RPBE ΔSCF on r2SCAN+rVV10 geometries predicts that a Br atom (bonded to Hf, and to 3 Ru of the surface; one of 2 alike) of intact adsorbed HfBr4 on Ru(0001) slab with an ordered (2×2) overlayer of O adatoms in threefold hcp positions (¼ monolayer) (coverage 0.99 × 10¹⁴ cm⁻²) (remark: not checked against measurements; partly dissociated, with a bond stretched by over 18%; a bond of the surface opens) has a chemical shift of the bromine 3d5/2 binding energy relative to bromine bonded to hafnium in HfBr₄ vapour, corrected by adding the work function of the adsorbate-free surface of -1.64 eV.

r2SCAN ΔSCF on r2SCAN+rVV10 geometries gives a Br atom (bonded to Si of the surface) of reacted SiBr4 (split into Br3Si (on Si) and Br (on Si)) on unpassivated silicon (100) in the p(2×2) tilted-dimer structure (coverage 0.85 × 10¹⁴ cm⁻²) (remark: not checked against measurements; other products may be lower) a Br 3d5/2 binding energy shift relative to Br bonded to Si in gas-phase SiBr₄ of -2.37 eV, an initial-state Br 3d5/2 chemical shift referenced to Si-bonded Br in the free SiBr₄ molecule of -0.47 eV and a final-state term of ΔBE(Br 3d5/2) vs. gas-phase SiBr₄ (reference Br bonded to Si) of -1.90 eV.